* monoclinic ordered Sn2Te2.5S0.5 in C2/m: rVV10 (remark: doubtful: the cell and its end members may not have kept one structure) Sn2Te3–Sn2S3 mixing energy (P-3m1 endmembers as reference) 18.01 meV atom⁻¹